{"compound": "YScAl2O6", "space_group": "P-3m1", "method": "r2SCAN meta-GGA", "effective mass of electrons [m_0]": 0.44}
{"compound": "Cd4HgS5", "space_group": "I-4m2", "system": "+4.5% shear deformation between [100] and [001]", "method": "DFT (PBE)", "effective mass of electrons [m_0]": 0.09}
{"compound": "GaFe3O6", "space_group": "R3", "system": "lattice fixed to that of InFe3O6", "method": "DFT (PBE)", "remark": "doubtful", "effective mass of electrons [m_0]": 2.85}
{"compound": "W4S3Se5", "space_group": "P3m1", "system": "+1% (0001) biaxial strain", "method": "revTPSS", "effective mass of electrons [m_0]": 0.41}
{"compound": "LiAgCO3", "space_group": "P21/c", "system": "P21-ordered, unlike-pair fraction 83%", "method": "DFT (PBEsol)", "effective mass of electrons [m_0]": 1.07}
{"compound": "WMoS2Se2", "space_group": "Cm", "system": "+0.75% biaxial strain in the (100) plane", "method": "DFT-LDA", "remark": "doubtful", "effective mass of electrons [m_0]": 1.04}
{"compound": "MgCdSnGeO6", "space_group": "R3", "method": "r2SCAN meta-GGA", "effective mass of electrons [m_0]": 0.26}
{"compound": "BaSrZr2O6", "space_group": "Imm2", "method": "DFT-LDA", "effective mass of electrons [m_0]": 0.63}
{"compound": "manganese(II) iodide", "space_group": "C2/m", "system": "under uniaxial strain of +1.2% in the [010] direction", "method": "rev-vdW-DF2", "remark": "doubtful", "effective mass of electrons [m_0]": 1.43}
{"compound": "Cd3S2Se", "space_group": "P31m", "method": "DFT (PBE)", "effective mass of electrons [m_0]": 0.11}
{"compound": "rutile TiO2", "space_group": "P42/mnm", "system": "at 12 GPa", "method": "DFT (PBEsol)", "remark": "doubtful", "effective mass of electrons [m_0]": 0.79, "expt.": "TiO2 (anatase, I41/amd) at ambient pressure: electron mass = 1 m_e (approximate)"}
{"compound": "In3GaO6", "space_group": "R3", "method": "vdW-DF-cx", "effective mass of electrons [m_0]": 0.15}
{"compound": "MgLa2O4", "space_group": "I4/mmm", "system": "-0.8% (001) biaxial strain", "method": "r2SCAN meta-GGA", "effective mass of electrons [m_0]": 0.55}
{"compound": "In3GaS4", "space_group": "P3m1", "method": "PBE+D3(BJ)", "effective mass of electrons [m_0]": 0.16}
{"compound": "GaAlO3", "space_group": "Pmn21", "method": "DFT (PBEsol)", "effective mass of electrons [m_0]": 0.39}
{"compound": "Li7Au2N3", "space_group": "R-3m", "method": "DFT (PBE)", "remark": "doubtful: the gap is so narrow that the bands may be inverted", "effective mass of electrons [m_0]": 0.18}
{"compound": "TiSnS4", "space_group": "P3m1", "method": "AM05", "effective mass of electrons [m_0]": 0.87}
{"compound": "PbCuOF", "space_group": "P4/nmm", "method": "DFT (PBE)", "effective mass of electrons [m_0]": 0.46}
{"compound": "zincite (zinc oxide)", "method": "DFT (PBE)", "effective mass of electrons [m_0]": 0.13, "expt.": "electron mass = 0.28 m_e (hexagonal (C6v), single crystal)"}
{"compound": "B2NP", "space_group": "R3m", "method": "DFT (PBE)", "effective mass of electrons [m_0]": 0.41}
{"compound": "HfZrSe4", "space_group": "P-4m2", "method": "vdW-DF-C09", "effective mass of electrons [m_0]": 0.44}
{"compound": "delafossite copper aluminum oxide", "space_group": "R-3m", "method": "SCAN", "effective mass of electrons [m_0]": 0.72}
{"compound": "InGaS2", "system": "freestanding sheet", "method": "PW91", "effective mass of electrons [m_0]": 0.24}
{"compound": "Sn2GeSi3N8", "space_group": "Pm", "system": "+2.25% biaxial strain in the (001) plane", "method": "revPBE+D3(BJ)", "effective mass of electrons [m_0]": 0.32}